Simulation summary

When the 11 O atoms (those within 4 Å of the defect) at an O vacancy (charge 0; the missing O was bonded to 4 In; nearest metals In at 1.5 Å, In at 1.9 Å, In at 2.4 Å, In at 2.6 Å and In at 3.7 Å) in amorphous In-Ga-Zn oxide (In:Ga:Zn = 10:1:1) is calculated with r²SCAN (remark: not checked against measurements; a learned potential made the glass; includes a lasting rearrangement of the glass), the average defect-induced change in the initial-state O 1s binding energy of the same atoms is 0.17 eV. When ZnSe (F-43m) with I replacing 3.12% of the Se atoms (6.9×10²⁰ cm⁻³) (periodic array of neutral dopants, at the undoped r2SCAN lattice, no spin-orbit coupling) is calculated with r²SCAN (remark: not checked against measurements), the electron Fermi energy (EF − Ec) from the unperturbed host band structure at the same carrier concentration is 1.164 eV and the density of states at EF with the host bands unperturbed and EF shifted to give the same electron concentration is 1.9e+21 per eV per cm³. We ran r2SCAN+rVV10 on rescaled r2SCAN geometries on Cl trapped at a vacancy of Si in molybdenum silicide MoSi2 (space group #139) (Cl next to 5 Mo and 9 Si) (remark: not checked against measurements) and found that its ZPE-uncorrected E_bind(Cl_i–vacancy) with attraction taken as positive is 7.07 eV and its energy released when the vacancy captures an interstitial Cl atom (positive if exothermic, with r²SCAN zero-point correction) is 7.09 eV. When one impact of a neutral 25 eV Ar atom on β-Si3N4(0001) with 6.0 NH2 and 6.0 NH per nm², after adding 5.3 HCl per nm² (incident along the normal, aimed at a point 0.1 Å from the highest Si atom, on a line that passes 1.22 Å from H 4.1 Å above the top and 0.33 Å from H 3.1 Å above the top, slab at 0 K) is calculated with r2SCAN molecular dynamics (remark: the total energy wasn't well conserved; an atom too slow to escape was removed all the same; one trajectory, not a mean), the E_kin of the remaining atoms at the final time step (358 fs) is 5.89 eV, the final ΔE_pot (t = 358 fs) is 10.87 eV and the energy extracted by the damping forces emulating the rest of the solid over the whole 358 fs run is 7.02 eV. We ran r²SCAN on interstitial Ge in amorphous SiBCN containing 8% H (charge 0, mean over cells' lowest sites) (remark: this method missed its lab check; the glass is a bond-switching model; the guest binds to a flaw of the glass in some cells) and found that its distance from Ge to its nearest neighbor is 1.99 Å. We ran HSE06 on the Y_Al-Zr_Al associate in aluminum nitride AlN (in its lowest form at each charge) (remark: not checked against measurements) and found that its lowest of the three principal elastic dipole components, charge -1, Fermi level pinned to the VBM (positive = lattice dilation) is 12.1 eV, its elastic dipole P_mid (intermediate eigenvalue, positive for outward expansion of the crystal), charge -1, EF = VBM is 40.1 eV and its highest principal component of the elastic dipole tensor, P_max (charge state -1, Fermi level at the valence band maximum, positive for expansion of the host) is 41.6 eV. When the bond scission of adsorbed CHCCHC that gives CCHCC* and H* on iridium (100) is calculated with optB88-vdW//rev-vdW-DF2 (remark: the same calculation in rev-vdW-DF2 missed its lab check), the transition-state energy relative to the adsorbed reactant is 1.09 eV. We ran r2SCAN+rVV10 on Mg in place of Si at the coincident-lattice interface between the Si-terminated (111) face of CoSi2 and a graphene bilayer (one solute atom per 1.10 nm², matched at 3:7 surface cells, rotated by 10.9°, graphene strained by 0.1% and 0.1%) (remark: the same calculation in r2SCAN missed its lab check; an idealized interface, with no sites tried inside the graphene) and found that its effect of solute on work of separation, per solute atom, Rice-Wang (positive = cohesion-enhancing, negative = embrittling), CoSi2-side fracture surface carrying the solute is 0.21 eV and its change in ideal work of separation per unit area on solute segregation, solute remaining on the CoSi2 surface is 0.03 J/m2.